We ran r2SCAN+U, quasi-harmonic to first order on CuBe3AlO5 (R3m) and found that its coefficient of linear thermal expansion (CLTE) in the c direction at 300 K from r2SCAN with a Hubbard U correction is 4.2 ×10⁻⁶ K⁻¹.